First-principles data

Within DFT (r2SCAN), the (01$\bar{1}$2) facet of trigonal Fe$_2$Si (P$\bar{3}$m1) is found to have a work function of 4.70 eV.
Within DFT (r2SCAN), the (110) facet of tetragonal Ni$_8$BaAs$_4$ (I4/m) (without spin polarization) is found to have a work function of 2.50 eV.
The (001) facet of orthorhombic AlCo$_2$Y$_2$ (Immm) was studied in DFT (r2SCAN), where its work function equals 2.21 eV.
Within DFT (r2SCAN), the (10-12) surface of CrOs3 (P63/mmc) is found to have a work function of 4.70 eV.
The (21$\bar{3}$1) facet of rhombohedral Ti$_6$GeN (R$\bar{3}$m) was studied in DFT (r2SCAN), where its work function equals 4.06 eV.
The (111) facet of tetragonal In$_4$Au$_3$La (P4/mmm) was studied in DFT (r2SCAN), where its work function equals 4.05 eV.
Within DFT (r2SCAN), the (101) surface of GdCoAl4 (Pmma) is found to have a work function of 3.77 eV.
Within DFT (r2SCAN), the (131) facet of monoclinic TaZr$_2$C$_2$ (C2/c) is found to have a work function of 3.69 eV.